Computed values

4H-CSi in P63mc, hydrogen-hydrogen pair (H_i–H_i), 4H polytype, charge -1, spin 1/2, about C1 symmetry, nucleus: Si with 4 C at 1.89 to 1.90 Å and 1 H at 1.95 Å, 1.95 Å from the atom with the most spin by r2SCAN on HSE06 geometries (remark: this charge is never the stable one; the isotropic part lacks core polarization) -> ²⁹Si isotropic hyperfine coupling constant -30.0 MHz, axial component b of the ²⁹Si hyperfine tensor (A∥ = a + 2b) 0.81 MHz
diamond cubic Si in Fd-3m, S on Si's site next to a vacancy of Si, charge +1, spin 1/2, about Cs symmetry, nucleus: Si with 3 Si at 2.36 to 2.48 Å, 3.66 Å from the atom with the most spin, mean of 2 alike by PBEsol on HSE06 geometries (remark: the isotropic part lacks core polarization) -> ²⁹Si isotropic hyperfine coupling constant -41.9 MHz, axial component b of the ²⁹Si hyperfine tensor (A∥ = a + 2b) -2.63 MHz
β-N4Si3 in P63/m, arsenic on the silicon site (As_Si), charge -2, spin 1/2, about C1 symmetry, nucleus: Si with 4 N at 1.70 to 1.75 Å, 2.7 Å from the atom with the most spin by HSE06 (remark: this charge is never the stable one; the isotropic part lacks core polarization) -> ²⁹Si isotropic hyperfine coupling constant -13.7 MHz, axial component b of the ²⁹Si hyperfine tensor (A∥ = a + 2b) -1.38 MHz
α-quartz O2Si, carbon-copper pair (C_Si–Cu_i), charge 0, spin 1/2, about C2 symmetry, nucleus: Si with 4 O at 1.59 to 1.67 Å, 3.76 Å from the atom with the most spin, mean of 2 alike by PBEsol on HSE06 geometries (remark: the isotropic part lacks core polarization) -> ²⁹Si isotropic hyperfine coupling constant 0.92 MHz, axial component b of the ²⁹Si hyperfine tensor (A∥ = a + 2b) -0.31 MHz
sinoite (N2OSi2), fluorine-vacancy pair (F_O–V_N), charge +1, spin 1/2, about C1 symmetry, nucleus: Si with 1 O at 1.61 Å and 2 N at 1.70 to 1.73 Å, with the most spin by DD-PBE0 on HSE06 geometries (remark: this charge is never the stable one; the isotropic part lacks core polarization) -> ²⁹Si isotropic hyperfine coupling constant -357 MHz, axial component b of the ²⁹Si hyperfine tensor (A∥ = a + 2b) -29.5 MHz